Within r2SCAN, monoclinic MgMnNi2Si2 (space group P2_1/m) is found to have a magnetic moment of 0.00 μB/atom.